Simulation summary

crystal  system  functional  remark  ETS − E(separated reactants) [eV]  activation barrier relative to the adsorbed state [eV]  final-state energy with products adsorbed, relative to reactants at infinite separation [eV]  net reaction energy with reactants and products at infinite separation [eV]
amorphous SiO2 surface with an OH density of 4.1 nm⁻²  reaction [C4H12NSi]* + Ru(acac)2(CO)2 → [C4H12NSi]Ru(acac)2(CO)* + CO (Ru(acac)2(CO)2 = bis(acetylacetonato)dicarbonylruthenium) at a full inhibitor layer of bis(dimethylamino)dimethylsilane (bound by SiMe2(NMe2)2 + H* → SiC4H12N* + C2H7N; 2.1 per nm²), 1.45 nm² cell  HSE06-D3(BJ)//r²SCAN+rVV10  not checked against measurements; one patch of a glass that a learned potential made; the slab has a lower form  1.44  2.29  0.17  0.37